Simulation summary

compound & system & functional & remark & NQCC C_Q for ¹⁷O [MHz] \\
\hline
amorphous gallium zinc oxide with an atomic Ga:Zn ratio of 1:1 & O atom (bonded to 1 Ga and 3 Zn; 3.53 Å from the defect) at interstitial H (charge -1; as a hydroxyl; nearest metals Zn at 2.5 Å, Ga at 2.6 Å, Zn at 2.6 Å, Zn at 2.6 Å and Zn at 2.6 Å) & LAK on r²SCAN geometries & such values missed their lab check; a learned potential made the glass; it may ionize in a larger cell; metals trap two of the electrons, and in HSE06 such forms are almost never as stable as charge +1; includes a lasting rearrangement of the glass & 3.20 \\
a-In–Ga–Zn–O with cation ratio In:Ga:Zn = 4:2:3 & O atom (bonded to 2 In, 1 Ga and 1 Zn at 1.94 to 2.20 Å), pristine, quenched model 3 & LAK on r²SCAN geometries & such values missed their lab check; a learned potential made the glass & -3.23 \\